Calculated properties

We ran r2SCAN on a neutral Ca vacancy in Ca5Sb2Te2 (space group Cmce) and found that its net magnetic moment of the vacancy supercell relative to the pristine supercell is 0.00 μB.
When a neutral N vacancy defect in rock salt YN is calculated with r2SCAN+rVV10, the net magnetic moment of the vacancy supercell relative to the pristine supercell is 0.00 μB.
We ran r2SCAN on a neutral O vacancy defect in V$_{3}$Sr$_{5}$O$_{13}$ (space group P6$_{3}$/m, #176) and found that its net magnetic moment of the vacancy supercell relative to the pristine supercell is 0.00 μB.
We ran r2SCAN on a neutral Al vacancy defect in Al$_{2}$Pd$_{5}$U (space group I4/mmm, #139) and found that its net magnetic moment of the vacancy supercell relative to the pristine supercell is -0.49 μB.
When a neutral Ga vacancy defect in Ga$_{7}$Pd$_{12}$Sr$_{2}$ (space group P$\bar{6}$, #174) is calculated with r2SCAN, the net magnetic moment of the vacancy supercell relative to the pristine supercell is 0.00 μB.
When a neutral Cu vacancy defect in CuBaS$_{3}$ (space group P2$_{1}$, #4) is calculated with r2SCAN, the net magnetic moment of the vacancy supercell relative to the pristine supercell is 0.00 μB.
When a neutral O vacancy in Co2O(PO4) (space group I41/amd) is calculated with r2SCAN, the net magnetic moment of the vacancy supercell relative to the pristine supercell is 0.03 μB.
When a neutral Cd vacancy defect in Cd$_{2}$OS (space group I$\bar{4}$2d, #122) is calculated with r2SCAN, the net magnetic moment of the vacancy supercell relative to the pristine supercell is 0.00 μB.
We ran r2SCAN+rVV10 on a neutral Mn vacancy defect in MnPSe$_{3}$ (space group C2/m, #12) and found that its net magnetic moment of the vacancy supercell relative to the pristine supercell is 3.01 μB.
We ran r2SCAN+U on a neutral Ni vacancy in NiAs2O4 (space group P42/mbc) and found that its net magnetic moment of the vacancy supercell relative to the pristine supercell is 3.75 μB.
We ran r2SCAN+rVV10 on a neutral O vacancy defect in TlNaO$_{2}$ (space group R$\bar{3}$m, #166) and found that its net magnetic moment of the vacancy supercell relative to the pristine supercell is 0.00 μB.
We ran r2SCAN on a neutral Cu vacancy in Cu3PSe3S (space group Cm) and found that its net magnetic moment of the vacancy supercell relative to the pristine supercell is 0.00 μB.
When a neutral Ca vacancy defect in CaRbBr$_{3}$ (space group Pnma, #62) is calculated with r2SCAN+rVV10, the net magnetic moment of the vacancy supercell relative to the pristine supercell is 0.00 μB.
When a neutral In vacancy defect in In$_{2}$HgSe$_{3}$ (space group C2/m, #12) is calculated with r2SCAN+rVV10, the net magnetic moment of the vacancy supercell relative to the pristine supercell is 0.00 μB.
When a neutral N vacancy in Hf4InN2 (space group Cmcm) is calculated with r2SCAN, the net magnetic moment of the vacancy supercell relative to the pristine supercell is 0.00 μB.
When a neutral C vacancy defect in Al$_{3}$Hf$_{3}$C$_{5}$ (space group P6$_{3}$/mmc, #194) is calculated with PBEsol, the net magnetic moment of the vacancy supercell relative to the pristine supercell is 0.00 μB.
We ran HSE06+D3 on a neutral Se vacancy defect in InBiSe$_{3}$ (space group R3m, #160) and found that its net magnetic moment of the vacancy supercell relative to the pristine supercell is 0.00 μB.
When a neutral Mn vacancy defect in MnPS$_{3}$ (space group C2/m, #12) is calculated with r2SCAN+rVV10, the net magnetic moment of the vacancy supercell relative to the pristine supercell is 3.05 μB.
We ran r2SCAN on a neutral S vacancy defect in GaHg$_{2}$CuS$_{4}$ (space group I$\bar{4}$, #82) and found that its net magnetic moment of the vacancy supercell relative to the pristine supercell is 0.00 μB.
When a neutral N vacancy defect in ThHgN (space group P2$_{1}$/m, #11) is calculated with r2SCAN, the net magnetic moment of the vacancy supercell relative to the pristine supercell is 0.00 μB.
When a neutral Hf vacancy defect in monoclinic HfO$_{2}$ is calculated with r2SCAN, the net magnetic moment of the vacancy supercell relative to the pristine supercell is 0.00 μB.
When a neutral N vacancy defect in TiHf$_{12}$N$_{7}$ (space group R$\bar{3}$, #148) is calculated with r2SCAN, the net magnetic moment of the vacancy supercell relative to the pristine supercell is 0.00 μB.
When a neutral N vacancy defect in V$_{3}$TiN$_{4}$ (space group Pm$\bar{3}$m, #221) is calculated with r2SCAN, the net magnetic moment of the vacancy supercell relative to the pristine supercell is 0.00 μB.
We ran r2SCAN on a neutral O vacancy defect in Fe$_{7}$Si$_{4}$O$_{16}$ (space group P2$_{1}$/c, #14) and found that its net magnetic moment of the vacancy supercell relative to the pristine supercell is 0.16 μB.
When a neutral C vacancy defect in alpha-Ta$_{2}$C (space group P$\bar{3}$m1, #164) is calculated with r2SCAN, the net magnetic moment of the vacancy supercell relative to the pristine supercell is 0.00 μB.
We ran r2SCAN+U on a neutral O vacancy defect in VSr$_{2}$O$_{3}$ (space group P$\bar{3}$m1, #164) and found that its net magnetic moment of the vacancy supercell relative to the pristine supercell is 0.00 μB.
When a neutral N vacancy defect in Ti$_{4}$GeN$_{3}$ (space group P6$_{3}$/mmc, #194) is calculated with r2SCAN, the net magnetic moment of the vacancy supercell relative to the pristine supercell is 0.00 μB.
We ran r2SCAN on a neutral Fe vacancy defect in Fe$_{3}$MnTa$_{2}$ (space group P6$_{3}$/mmc, #194) and found that its net magnetic moment of the vacancy supercell relative to the pristine supercell is 2.57 μB.
When a neutral Se vacancy defect in CdMgSe$_{2}$ (space group P$\bar{4}$m2, #115) is calculated with r2SCANh, the net magnetic moment of the vacancy supercell relative to the pristine supercell is 0.00 μB.
We ran r2SCAN+U on a neutral O vacancy defect in NiTeO$_{4}$ (space group P2$_{1}$/c, #14) and found that its net magnetic moment of the vacancy supercell relative to the pristine supercell is 0.00 μB.
We ran r2SCAN on a neutral C vacancy defect in Zr$_{4}$SiC$_{3}$ (space group P6$_{3}$/mmc, #194) and found that its net magnetic moment of the vacancy supercell relative to the pristine supercell is 0.00 μB.
When a neutral Cr vacancy defect in Cr$_{2}$NiS$_{4}$ (space group C2/m, #12) is calculated with r2SCAN, the net magnetic moment of the vacancy supercell relative to the pristine supercell is 2.9 μB.